COOH on acac-precovered Mo(110) (2.3 acac/nm²), 1.75 nm² cell, acac: acetylacetonate / rev-vdW-DF2 (remark: the layer has a lower arrangement that the search missed) / nearest surface Mo distance from adsorbate O 2.19 Å / nearest surface Mo distance from adsorbate C 2.10 Å / max. O-C bond length (adsorbate) 1.35 Å / intramolecular O–H bond length of the adsorbed species 0.98 Å